Computed values

With HSE06, we obtain for cubic Cs2SnF6 (Fm-3m) a calculated least direct gap of 8.16 eV. With HSE06, we obtain for orthorhombic BaGa2Te4 (Cccm) a calculated band gap of 1.34 eV. Calculations on Cr2BeP (P21/m) (no spin) with r2SCAN yield a volume of 10.3 Å³ per atom. With r2SCAN, we obtain for Rb3TeBr (P4/nmm) a volume of 45.7 Å³ per atom. Calculations on Li2InGaTe4 (Pm) with HSEsol yield a calculated band gap of 1.58 eV. Calculations on rhombohedral TlLuSe2 (R-3m) with a fit to the RPA's screening (on r²SCAN's bands) yield an inverse range of the screening of 1.23 Å⁻¹. With AFQMC on cohesion (against r²SCAN), we obtain for monoclinic CaAl2O4 (P2_1/m) a correction by AFQMC to the cohesive energy of -0.06 eV per atom. With HSE06, we obtain for Rb3SrLa3Se7 (R3m) a calculated least direct gap of 2.17 eV.